Calculated properties

According to DFT-r2SCAN, NaLiCdI4 in P2/m has an average electronic part of the relative permittivity of 3.862 and a directionally averaged long-wavelength refractive index of 1.965.
At the DFT-r2SCAN level, tetragonal Ag$_{3}$MnS$_{4}$ in I$\bar{4}$2m shows a net magnetization of 0.25 Bohr magnetons per atom.